{"compound": "TiNiRuZn", "space_group": "Pmmm", "method": "r2SCAN meta-GGA", "reflectivity for light of wavelength 450 nm [%]": 57, "reflectivity for light of wavelength 550 nm [%]": 61, "reflectivity for light of wavelength 633 nm [%]": 60, "reflectivity for light of wavelength 650 nm [%]": 60}
{"compound": "InAl2F9", "space_group": "P321", "method": "r²SCAN shifted to the HSE06 gap", "n∞": 1.40, "optical dielectric constant": 1.96, "refractive index at 589 nm": 1.41, "long-wavelength refractive-index anisotropy": 0.011, "589 nm birefringence": 0.011, "Abbe coefficient": 110}
{"compound": "rhombohedral Mg4AgZn3", "space_group": "R-3m", "method": "r2SCAN meta-GGA", "unscreened free-carrier plasma energy ħω_p [eV]": 8.11, "lowest of the three principal unscreened plasma energies [eV]": 7.87, "lowest bulk plasmon energy [eV]": 11.18, "negative of the ratio of the real to the imaginary part of the permittivity at 633 nm": 2.7, "solar energy absorption of an opaque layer [%]": 15, "visible transmittance T_vis at a film thickness of 10 nm [%]": 23}
{"compound": "monoclinic Ca5PuTe6", "space_group": "C2/m", "method": "r²SCAN+rVV10", "avg. Bader vol. (Ca) [Å^3]": 14.8, "avg. Bader vol. (Pu) [Å^3]": 24.6, "avg. Bader vol. (Te) [Å^3]": 47.7}
{"compound": "orthorhombic Nd3Mn4Sn4", "space_group": "Immm", "method": "r2SCAN meta-GGA", "avg. Bader vol. (Nd) [Å^3]": 22.0, "avg. Bader vol. (Mn) [Å^3]": 17.4, "avg. Bader vol. (Sn) [Å^3]": 31.5}
{"compound": "rhombohedral Ta3CSe3", "space_group": "R-3", "method": "r²SCAN+rVV10", "N(EF) including spin-orbit coupling [per eV per atom]": 0.41}
{"compound": "orthorhombic Hf4CuGa3", "space_group": "Pmm2", "method": "r2SCAN meta-GGA", "nearest-neighbour Cu–Ga distance [angstrom]": 2.46, "nearest-neighbour spacing d(Ga–Ga) [angstrom]": 2.49, "nearest-neighbour Hf–Cu distance [angstrom]": 2.74, "nearest-neighbour Hf–Ga distance [angstrom]": 2.77}
{"compound": "orthorhombic SiPI", "space_group": "Pca21", "method": "r²SCAN+rVV10", "Vzz(Si) [×10²¹ V/m²]": 2.48, "electric field gradient asymmetry η at the silicon nucleus": 0.22, "Vzz(P) [×10²¹ V/m²]": -6.72, "electric field gradient asymmetry η at the phosphorus nucleus": 0.11, "Vzz(I) [×10²¹ V/m²]": 73.6, "electric field gradient asymmetry η at the iodine nucleus": 0.04}
{"compound": "monoclinic C16H14N2OS", "space_group": "P21", "method": "r²SCAN+rVV10", "modulus of rigidity (G) [GPa]": 5.3, "Young's modulus of elasticity [GPa]": 13.8, "transverse contraction ratio": 0.30, "mass density [g cm⁻³]": 1.41, "inverse volume compressibility [GPa]": 11.7, "universal anisotropy factor AU": 1.4}
{"compound": "orthorhombic RbNa2Ge2Br7", "space_group": "Imm2", "method": "r²SCAN+rVV10", "hole eff. mass (a direction) [m_0]": 0.13, "effective mass of holes in the c direction [m_0]": 0.36}
{"compound": "monoclinic Pu2N2F", "space_group": "C2/m", "method": "r2SCAN meta-GGA", "average Bader charge of Pu [e]": 2.00, "average Bader charge of N [e]": -1.57, "average Bader charge of F [e]": -0.86}
{"compound": "monoclinic Mg5MnI12", "space_group": "C2/m", "method": "r²SCAN+U+rVV10", "volume per atom [Å³ per atom]": 34}
{"compound": "trigonal LiAgMoCl6", "space_group": "P-31c", "method": "HSE06 hybrid DFT", "calculated lowest direct bandgap [eV]": 1.16}
{"compound": "rhombohedral Ag4Ga3", "space_group": "R-3", "method": "r2SCAN meta-GGA", "g(EF) [per eV per atom]": 0.28}
{"compound": "hexagonal CaAu6Zn2", "space_group": "P6/mmm", "method": "r2SCAN meta-GGA", "PDOS(EF) of calcium 3d orbitals per eV per atom of Ca": 0.33, "PDOS(EF) of gold 5d orbitals per eV per atom of Au": 0.083, "PDOS(EF) of zinc 3d orbitals per eV per atom of Zn": 0.007}
{"compound": "C12H28N12O2", "space_group": "P-1", "method": "r²SCAN+rVV10", "electron occupation of the 2p subshell per carbon atom": 2.9, "DOS-weighted average of E − E_VBM over occupied C 2p states [eV]": -5.24, "electron occupation of the 1s subshell per hydrogen atom": 0.7, "DOS-weighted average of E − E_VBM over occupied H 1s states [eV]": -5.37, "electron occupation of the 2p subshell per oxygen atom": 4.8, "DOS-weighted average of E − E_VBM over occupied O 2p states [eV]": -3.22}
{"compound": "tetragonal SrNiIn3", "space_group": "I4mm", "method": "r2SCAN meta-GGA", "Im ε_inter at ħω = 3 eV": 11, "Im ε_inter at ħω = 5 eV": 5.4}
{"compound": "tetragonal YSc2InO", "space_group": "P4/mmm", "method": "r2SCAN meta-GGA", "unscreened plasma frequency [eV]": 3.61, "root mean square (RMS) electron velocity on the Fermi surface [×10⁵ m/s]": 3.65, "interconnect figure of merit ρλ [×10⁻¹⁶ Ω m²]": 13.9, "lowest Drude plasma frequency [eV]": 3.57, "Drude plasma energy (maximum over directions) [eV]": 3.70, "ρλ product along the best axis [×10⁻¹⁶ Ω m²]": 13.9}
{"compound": "orthorhombic Cs2NaPbBr5", "space_group": "Cmc21", "method": "r²SCAN+rVV10", "volume per atom [Å³ per atom]": 37}
{"compound": "tetragonal Ba5Zn", "space_group": "P4/mmm", "method": "r2SCAN meta-GGA", "volume per atom [Å³ per atom]": 55}
{"compound": "orthorhombic Sc8RuSn2", "space_group": "Immm", "method": "r2SCAN meta-GGA", "ρλ figure of merit along the worst transport axis [×10⁻¹⁶ Ω m²]": 35.4, "spin polarization P of the electric current [%]": 11}
{"compound": "K3BaI4", "space_group": "P63/mmc", "method": "r²SCAN+rVV10", "DOS effective mass md* of the conduction band [m_0]": 0.33, "300 K effective density of conduction-band states NC [cm^-3]": 4.8e+18, "separation between the lowest conduction band and the next one of the same spin [eV]": 0.00, "opposite-spin CB edge relative to the overall CB minimum [eV]": 0.25, "hole mass [m_0]": 0.78, "effective hole mass for density of states calculations [m_0]": 1.2}
{"compound": "cubic Ba2AgSb", "space_group": "Fm-3m", "method": "r²SCAN+rVV10 shifted to the HSE06 gap", "direct contribution to the absorption coefficient at 589 nm [per μm]": 26, "ideal solar cell efficiency η (thickness L = 0.5 μm, direct absorption) [%]": 10.4}
{"compound": "orthorhombic K3AuPb4", "space_group": "Pmmn", "method": "r2SCAN meta-GGA", "electron occupation of the 3p subshell per potassium atom": 6.0, "DOS-weighted average of E − E_VBM over occupied K 3p states [eV]": -15.20, "electron occupation of the 5d subshell per gold atom": 9.7, "DOS-weighted average of E − E_VBM over occupied Au 5d states [eV]": -4.06, "electron occupation of the 6s subshell per lead atom": 1.7, "DOS-weighted average of E − E_VBM over occupied Pb 6s states [eV]": -8.02}
{"compound": "triclinic C5H9NO3S", "space_group": "P-1", "method": "r²SCAN+rVV10", "hole effective mass along b* [m_0]": 8.2, "hole band mass in a direction inclined at 19° to [100] [m_0]": 9.3, "hole effective mass at 19° from the c* axis [m_0]": 20}
{"compound": "monoclinic C5H5BBrF4N", "space_group": "C2/c", "method": "r²SCAN+rVV10", "nearest-neighbour H–N distance [angstrom]": 1.02, "nearest-neighbour C–H distance [angstrom]": 1.08, "nearest-neighbour spacing d(C–C) [angstrom]": 1.38, "nearest-neighbour B–F distance [angstrom]": 1.40, "nearest-neighbour C–Br distance [angstrom]": 1.88}
{"compound": "V3Ru", "space_group": "Cmcm", "method": "r2SCAN meta-GGA", "elastic stiffness constant C11 [GPa]": 427, "elastic stiffness constant C12 [GPa]": 144, "elastic stiffness constant C13 [GPa]": 146, "elastic stiffness constant C22 [GPa]": 368, "elastic stiffness constant C23 [GPa]": 213, "elastic stiffness constant C33 [GPa]": 357}
{"compound": "Sr3Ir4Ga4", "space_group": "I-43m", "method": "r2SCAN meta-GGA", "bulk modulus K [GPa]": 109}
{"compound": "orthorhombic NdCrO3", "method": "r²SCAN+U shifted to the HSE06 gap", "remark": "4f levels left out", "optical absorption edge at 1 μm⁻¹ (direct transitions only) [eV]": 4.67, "calculated onset energy in excess of the band gap Eg [eV]": 0.27, "optical absorption edge at 10 μm⁻¹ (direct transitions only) [eV]": 5.25, "direct contribution to the absorption coefficient at 589 nm [per μm]": 0.00, "ideal solar cell efficiency η (thickness L = 0.5 μm, direct absorption) [%]": 0.0}
{"compound": "hexagonal Ba2Au6Si3", "space_group": "P-62m", "method": "r2SCAN meta-GGA", "nearest-neighbour Au–Si distance [angstrom]": 2.49, "nearest-neighbour Ba–Au distance [angstrom]": 3.23}
{"compound": "triclinic Li3Co3(PO4)4", "space_group": "P1", "method": "r²SCAN+U shifted to the HSE06 gap", "refractive index at 589 nm for light polarized at 45° to a": 1.98, "refractive index at 589 nm in a direction 23° from the b axis": 2.05, "principal index of refraction at λ = 589 nm with vibration direction 41° from c": 2.10}
{"compound": "orthorhombic AgGaP2Se6", "space_group": "Pbca", "method": "r²SCAN+rVV10", "hole mass along the b-axis [m_0]": 1.5, "hole eff. mass (a direction) [m_0]": 1.8, "effective mass of holes in the c direction [m_0]": 30}